Simulation summary

We ran r²SCAN on Y4MgZn3 (space group Pmmm) and found that its field gradient Vzz (Mg) is -0.51 ×10²¹ V/m², its field gradient's asymmetry (Mg) is 0.57, its quadrupole coupling size (Mg) is 2.48 MHz and its highest NQR line (Mg) is 0.703 MHz.
We ran r²SCAN+U on monoclinic Ca2AlMoO6 (space group No. 14) and found that its field gradient Vzz (Ca) is -2.22 ×10²¹ V/m², its field gradient's asymmetry (Ca) is 0.24, its quadrupole coupling size (Ca) is 2.19 MHz, its highest NQR line (Ca) is 0.467 MHz, its field gradient Vzz (Al) is 1.53 ×10²¹ V/m² and its field gradient's asymmetry (Al) is 0.26.
When tetragonal Cs3HF2 (space group No. 139) is calculated with r²SCAN+rVV10, the field gradient Vzz (H) is -0.01 ×10²¹ V/m², the field gradient's asymmetry (H) is 0.00, the quadrupole coupling size (H) is 0.0007 MHz, the highest NQR line (H) is 0.0005 MHz, the field gradient Vzz (F) is -0.152 ×10²¹ V/m² and the field gradient's asymmetry (F) is 0.00.
We ran r²SCAN on rhombohedral La3Pd7B2 (space group No. 166) and found that its field gradient Vzz (B) is -0.19 ×10²¹ V/m², its field gradient's asymmetry (B) is 0.00, its quadrupole coupling size (B) is 0.182 MHz and its highest NQR line (B) is 0.091 MHz.
When orthorhombic Ba2Pd3As (space group No. 25) is calculated with r²SCAN, the field gradient Vzz (As) is -10.9 ×10²¹ V/m², the field gradient's asymmetry (As) is 0.46, the quadrupole coupling size (As) is 81.8 MHz and the highest NQR line (As) is 42.3 MHz.
When orthorhombic NbNiB2 (space group No. 62) is calculated with r²SCAN, the field gradient Vzz (Nb) is 2.60 ×10²¹ V/m², the field gradient's asymmetry (Nb) is 0.08, the quadrupole coupling size (Nb) is 20.1 MHz, the highest NQR line (Nb) is 3.35 MHz, the field gradient Vzz (Ni) is -0.65 ×10²¹ V/m² and the field gradient's asymmetry (Ni) is 0.28.
When Ru5PdGa6 (space group Immm) is calculated with r²SCAN, the field gradient Vzz (Pd) is 2.75 ×10²¹ V/m², the field gradient's asymmetry (Pd) is 0.91, the quadrupole coupling size (Pd) is 43.9 MHz and the highest NQR line (Pd) is 11.8 MHz.
When triclinic BaAu6Al4 (space group No. 1) is calculated with r²SCAN, the field gradient Vzz (Ba) is 3.89 ×10²¹ V/m², the field gradient's asymmetry (Ba) is 0.93, the quadrupole coupling size (Ba) is 22.2 MHz and the highest NQR line (Ba) is 12.6 MHz.
We ran r²SCAN on orthorhombic Y2PO (space group No. 59) and found that its field gradient Vzz (P) is -1.10 ×10²¹ V/m², its field gradient's asymmetry (P) is 0.99, its field gradient Vzz (O) is 1.28 ×10²¹ V/m², its field gradient's asymmetry (O) is 0.16, its quadrupole coupling size (O) is 0.790 MHz and its highest NQR line (O) is 0.236 MHz.
We ran r²SCAN on RhGa3 (space group Cmcm) and found that its field gradient Vzz (Rh) is 4.94 ×10²¹ V/m² and its field gradient's asymmetry (Rh) is 0.02.
We ran r²SCAN on monoclinic K2Cu2MgSe4 (space group No. 12) and found that its field gradient Vzz (K) is -1.11 ×10²¹ V/m², its field gradient's asymmetry (K) is 0.26, its quadrupole coupling size (K) is 1.61 MHz, its highest NQR line (K) is 0.816 MHz, its field gradient Vzz (Cu) is -4.00 ×10²¹ V/m² and its field gradient's asymmetry (Cu) is 0.80.
We ran r²SCAN+rVV10 on monoclinic SrAgPb2Cl8 (space group No. 10) and found that its field gradient Vzz (Ag) is -6.85 ×10²¹ V/m², its field gradient's asymmetry (Ag) is 0.06, its field gradient Vzz (Sr) is 5.17 ×10²¹ V/m², its field gradient's asymmetry (Sr) is 0.10, its quadrupole coupling size (Sr) is 38.1 MHz and its highest NQR line (Sr) is 6.35 MHz.
We ran r²SCAN+rVV10 on tetragonal Sr2ZnO2Br2 (space group No. 139) and found that its field gradient Vzz (Sr) is 1.93 ×10²¹ V/m², its field gradient's asymmetry (Sr) is 0.00, its quadrupole coupling size (Sr) is 14.2 MHz, its highest NQR line (Sr) is 2.37 MHz, its field gradient Vzz (Zn) is 14.5 ×10²¹ V/m² and its field gradient's asymmetry (Zn) is 0.00.
When triclinic SrCuZn(PO4)2 (space group No. 2) is calculated with r²SCAN+U, the field gradient Vzz (Sr) is -6.74 ×10²¹ V/m², the field gradient's asymmetry (Sr) is 0.80, the quadrupole coupling size (Sr) is 49.7 MHz, the highest NQR line (Sr) is 7.83 MHz, the field gradient Vzz (Cu) is -18.0 ×10²¹ V/m² and the field gradient's asymmetry (Cu) is 0.10.
We ran r²SCAN on FeNi2Pd9 (space group P4/mmm) and found that its field gradient Vzz (Fe) is -0.70 ×10²¹ V/m², its field gradient's asymmetry (Fe) is 0.00, its field gradient Vzz (Ni) is -2.26 ×10²¹ V/m², its field gradient's asymmetry (Ni) is 0.00, its quadrupole coupling size (Ni) is 8.87 MHz and its highest NQR line (Ni) is 4.43 MHz.
We ran r²SCAN on rhombohedral Ca3Si9B36C (space group No. 160) and found that its field gradient Vzz (Ca) is 2.04 ×10²¹ V/m², its field gradient's asymmetry (Ca) is 0.56, its quadrupole coupling size (Ca) is 2.01 MHz, its highest NQR line (Ca) is 0.417 MHz, its field gradient Vzz (C) is -0.88 ×10²¹ V/m² and its field gradient's asymmetry (C) is 0.00.
When tetragonal TiVNi (space group No. 129) is calculated with r²SCAN, the field gradient Vzz (Ti) is -0.99 ×10²¹ V/m², the field gradient's asymmetry (Ti) is 0.22, the quadrupole coupling size (Ti) is 5.94 MHz, the highest NQR line (Ti) is 1.27 MHz, the field gradient Vzz (V) is 2.68 ×10²¹ V/m² and the field gradient's asymmetry (V) is 0.08.
We ran r²SCAN+rVV10 on monoclinic C13H14F3NO3 (space group No. 4) and found that its field gradient Vzz (N) is -7.56 ×10²¹ V/m², its field gradient's asymmetry (N) is 0.32, its quadrupole coupling size (N) is 3.74 MHz and its highest NQR line (N) is 3.10 MHz.
We ran r²SCAN on Li5RhO4 (space group P2/m) and found that its field gradient Vzz (Rh) is -7.77 ×10²¹ V/m² and its field gradient's asymmetry (Rh) is 0.08.
When tetragonal Ba3SnTe4 (space group No. 123) is calculated with r²SCAN+rVV10, the field gradient Vzz (Sn) is -2.73 ×10²¹ V/m² and the field gradient's asymmetry (Sn) is 0.00.
We ran r²SCAN+rVV10 on orthorhombic SrLaAuTe3 (space group No. 63) and found that its field gradient Vzz (Sr) is -2.55 ×10²¹ V/m², its field gradient's asymmetry (Sr) is 0.17, its quadrupole coupling size (Sr) is 18.8 MHz, its highest NQR line (Sr) is 3.12 MHz, its field gradient Vzz (La) is -2.26 ×10²¹ V/m² and its field gradient's asymmetry (La) is 0.80.
When monoclinic CrTiTe4 (space group No. 10) is calculated with r²SCAN+rVV10, the field gradient Vzz (Cr) is -2.07 ×10²¹ V/m², the field gradient's asymmetry (Cr) is 0.77, the quadrupole coupling size (Cr) is 7.53 MHz, the highest NQR line (Cr) is 4.12 MHz, the field gradient Vzz (Ti) is -2.77 ×10²¹ V/m² and the field gradient's asymmetry (Ti) is 0.23.
We ran r²SCAN+rVV10 on rhombohedral Tl2SrTe2 (space group No. 166) and found that its field gradient Vzz (Te) is -3.36 ×10²¹ V/m² and its field gradient's asymmetry (Te) is 0.00.
We ran r²SCAN on HfPdZn11 (space group C2/m) and found that its field gradient Vzz (Hf) is -4.41 ×10²¹ V/m², its field gradient's asymmetry (Hf) is 0.49, its quadrupole coupling size (Hf) is 359 MHz, its highest NQR line (Hf) is 75.0 MHz, its field gradient Vzz (Pd) is -1.66 ×10²¹ V/m² and its field gradient's asymmetry (Pd) is 0.25.
We ran r²SCAN on tetragonal Ti12CuGa3 (space group No. 123) and found that its field gradient Vzz (Cu) is 0.26 ×10²¹ V/m², its field gradient's asymmetry (Cu) is 0.23, its quadrupole coupling size (Cu) is 1.36 MHz and its highest NQR line (Cu) is 0.684 MHz.
We ran r²SCAN on rhombohedral Ta3Sb(PO4)6 (space group No. 146) and found that its field gradient Vzz (Sb) is -2.78 ×10²¹ V/m², its field gradient's asymmetry (Sb) is 0.00, its quadrupole coupling size (Sb) is 36.5 MHz and its highest NQR line (Sb) is 11.0 MHz.
We ran r²SCAN on triclinic LuWO4Cl (space group No. 2) and found that its field gradient Vzz (Cl) is 4.37 ×10²¹ V/m², its field gradient's asymmetry (Cl) is 0.78, its quadrupole coupling size (Cl) is 8.64 MHz and its highest NQR line (Cl) is 4.74 MHz.
We ran r²SCAN+rVV10 on orthorhombic Fr2LiAsS4 (space group No. 36) and found that its field gradient Vzz (Li) is -0.029 ×10²¹ V/m², its field gradient's asymmetry (Li) is 0.21, its quadrupole coupling size (Li) is 0.028 MHz, its highest NQR line (Li) is 0.014 MHz, its field gradient Vzz (As) is 0.69 ×10²¹ V/m² and its field gradient's asymmetry (As) is 0.31.
We ran r²SCAN+U on orthorhombic Na2CuMnF8 (space group No. 65) and found that its field gradient Vzz (Na) is 0.80 ×10²¹ V/m², its field gradient's asymmetry (Na) is 0.62, its quadrupole coupling size (Na) is 2.00 MHz, its highest NQR line (Na) is 1.06 MHz, its field gradient Vzz (Cu) is 16.5 ×10²¹ V/m² and its field gradient's asymmetry (Cu) is 0.47.
We ran r²SCAN+rVV10 on tetragonal CsMnAs (space group No. 129) and found that its field gradient Vzz (Cs) is 0.113 ×10²¹ V/m², its field gradient's asymmetry (Cs) is 0.00, its quadrupole coupling size (Cs) is 0.0093 MHz, its highest NQR line (Cs) is 0.002 MHz, its field gradient Vzz (Mn) is 2.54 ×10²¹ V/m² and its field gradient's asymmetry (Mn) is 0.00.
We ran r²SCAN on monoclinic HfZrS (space group No. 12) and found that its field gradient Vzz (Hf) is -2.59 ×10²¹ V/m², its field gradient's asymmetry (Hf) is 0.39, its quadrupole coupling size (Hf) is 211 MHz, its highest NQR line (Hf) is 44.6 MHz, its field gradient Vzz (Zr) is -1.03 ×10²¹ V/m² and its field gradient's asymmetry (Zr) is 0.54.
We ran r²SCAN+U on monoclinic ZnNiP4O12 (space group No. 15) and found that its field gradient Vzz (Zn) is 2.13 ×10²¹ V/m², its field gradient's asymmetry (Zn) is 0.25, its quadrupole coupling size (Zn) is 6.29 MHz, its highest NQR line (Zn) is 1.86 MHz, its field gradient Vzz (Ni) is -2.31 ×10²¹ V/m² and its field gradient's asymmetry (Ni) is 0.28.